We ran DFT (r2SCAN) on Pt_Pd in InAgAuPd (I-4m2) (1 in 8) and found that its substitution energy is 0.23 eV.
When Nb substituting for Cd in chalcopyrite CdSiAs2 (I-42d) (1 in 10) is calculated with MS0 (remark: doubtful: it includes the strain energy of another functional's geometry), the substitution energy is 1.95 eV.
When Hf_Ta in W3Ta2Ti (P4/mmm) (1 in 8) is calculated with hybrid DFT (HSE06), the substitution energy is 0.97 eV.
When Sb_Pd in PdTiGe (P-62m) (1 in 9) is calculated with DFT (PBEsol), the substitution energy is 2.62 eV.
We ran MACE-MPA-0 (machine-learned potential) on Cu_Pt in GaNiPt2 (P4/mmm) (1 in 16) and found that its substitution energy is 0.43 eV.
We ran SevenNet-0 (machine-learned potential) on Cl_S (site 2 of 2) in Hf4BaS8 (R-3m) (1 in 16) and found that its substitution energy is 0.46 eV.
When Pb_As (site 3 of 3) in Ni3NbCa2As4 (C222) (1 in 12) is calculated with DFT (PBEsol), the substitution energy is 2.01 eV.
When C_B in Co21Mn2B6 (Fm-3m) (1 in 6) is calculated with r2SCAN+rVV10 (remark: doubtful: it includes the strain energy of another functional's geometry), the substitution energy is 1.03 eV.